First-principles data

compound & symmetry & functional & result \\
\hline
GeO$_5$ScY & C2/c, No. 15 & DFT-r2SCAN & mean distance from Y to its 7 nearest neighbours 2.444 Å \\
Si$_4$SrY$_3$ & Cm, No. 8 & DFT-r2SCAN & mean distance from Y to its 7 nearest neighbours 3.064 Å; mean distance from Sr to its 7 nearest neighbours 3.115 Å \\
LaO$_3$Y & C2/m, No. 12 & DFT-r2SCAN & mean distance from Y to its 7 nearest neighbours 2.434 Å; mean distance from La to its 7 nearest neighbours 2.489 Å \\